Formula, Symmetry, Case, Method, Remark, Result
ordered Hf0.5Zr0.5O2, No. 7, "complex of O-site N and Hf-site Ta (N_O–Ta_Hf), polar orthorhombic phase, Hf and Zr in alternate (001) planes, charge -1, spin 1/2, on the O site with 2 Hf and 2 Zr at a mean 2.19 Å, about C1 symmetry, nucleus: Zr with 7 O at 2.04 to 2.25 Å, 3.46 Å from the atom with the most spin", DFT-HSE06, not checked against measurements, quadrupole interaction constant eQV_zz/h for zirconium-91 -17.2 MHz; asymmetry parameter η 0.88
monoclinic ZrO2, P21/c, "Mn on Zr's site, charge 0, spin 3/2, about C1 symmetry, nucleus: Zr with 7 O at 2.06 to 2.28 Å, 3.3 Å from the atom with the most spin", DD-PBE0 on HSE06 geometries, not checked against measurements, quadrupole interaction constant eQV_zz/h for zirconium-91 -30.5 MHz